Crystal; System; Method; Remark; non-dissociative adsorption energy (negative if bound) [eV]
bare amorphous Al2O3; "tricarbonyl(trimethylenemethane)ruthenium adsorbed on a full inhibitor layer of aniline (bound by aniline → C6H6N* + H*; 2.7 per nm²), less one molecule per cell,, 1.11 nm² cell"; rev-vdW-DF2//r2SCAN+rVV10; "not checked against measurements; one patch of a glass that a learned potential made"; -0.85
amorphous TiO2 with 4.1 OH per nm², carrying the product of Mo(C6H6)2 → Mo(C6H6)* + C6H6; H2 adsorbed, 1.46 nm² cell; HSE06-D3(BJ)//r2SCAN+rVV10; "not checked against measurements; one patch of a glass that a learned potential made; the precursor's own reaction is doubtful"; -0.29
amorphous SiO2 with 4.1 OH per nm²; "bis(ethylcyclopentadienyl)ruthenium adsorbed on a full inhibitor layer of (dimethylamino)dimethyl(octyl)silane (bound by SiMe2(nOct)(NMe2) + H* → SiC10H23* + C2H7N; 2.8 per nm²), less one molecule per cell,, 1.45 nm² cell"; r2SCAN+rVV10; "not checked against measurements; a better pose may have been missed; one patch of a glass that a learned potential made; the reference layer relaxed to a lower form; the slab has a lower form"; -0.84
clean (110) facet of Mo; "MoCl5 adsorbed on a full inhibitor layer of butyltrihydroxysilane (bound by Si(nBu)(OH)3 → SiC4H11O3* + ½ H2; 5.2 per nm²), surface cell area 1.54 nm²"; optB88-vdW//r2SCAN+rVV10; "not checked against measurements; the adsorbed precursor is ionized, so this holds only at about one per cell; the reference layer relaxed to a lower form"; -1.65